Simulation summary

Ba4AlSn3 (space group Pmm2, no. 25), ε_biax = +1.2% in the (001) plane / RPBE / density of states within about 0.2 eV of the Fermi energy: 0.450 states/eV per atom / ΔE vs. the undeformed cell: 1.968 meV atom⁻¹ / mean in-plane stress (negative in compression): 0.660 GPa
TlCuO (space group Cmcm), on the lattice of CsCuO / GGA-PBEsol (remark: doubtful) / avg. NN distance at the Tl site (4 neighbors): 2.971 Å
fluorite TiO2 (space group Fm-3m) / r²SCAN / electron effective mass m*: 0.83 m_e; vs observed: TiO2 (anatase, I41/amd): electron mass = 1 m_e (approximate)
Mn2CoO3 (space group Immm, no. 71), ε_biax = -0.8% in the (001) plane / GGA-PBEsol / lattice parameter along the a axis: 3.014 Å / b lattice parameter: 4.255 Å / lattice parameter c: 9.011 Å / calculated density: 6.231 g/cc / mean NN distance: 2.116 Å / shortest Mn–neighbor distance in the first coordination shell: 2.105 Å
ordered In0.5Ga0.5As (space group P3m1, no. 156) / PET-OMat-S+D3(BJ) (machine-learned potential) / cell volume per atom: 25.8 Å³ per atom
NiCoSi2 (space group P4/mmm) / r²SCAN / density of states within about 0.2 eV of the Fermi energy: 0.482 states/eV per atom / ⟨vF⟩: 4.240 10⁵ m/s
CuAu-I-type MnPd / r²SCAN (remark: not the ground state) / magnetic moment: 2.29 Bohr magnetons per atom
HfSiC2 (space group P3m1, no. 156), ε_biax = -1.5% in the (11-20) plane / PET-MAD-S 1.6 (machine-learned potential) / ΔE vs. the undeformed cell: 6.904 meV atom⁻¹ / mean in-plane stress (negative in compression): -5.675 GPa
ordered GeS0.125Se0.375Te0.5 (space group Pm, no. 6), under uniaxial strain of +0.8% in the [010] direction / rev-vdW-DF2 / theoretical electronic band gap: 0.39 eV
Ag2CuSn (space group Pm, no. 6), under uniaxial strain of +1.2% in the [010] direction / GGA-PBE (remark: doubtful) / ΔE vs. the undeformed cell: 0.423 meV atom⁻¹
ordered Cd0.5Hg0.5S (space group F-43m, no. 216) / GGA-PBE (remark: doubtful: it includes the strain energy of another functional's geometry) / E_form: -0.37 eV/atom
CdIn2S4 (space group Aem2) / TPSS (remark: doubtful: it includes the strain energy of another functional's geometry) / total energy with respect to the I-4-ordered phase: 13.98 meV atom⁻¹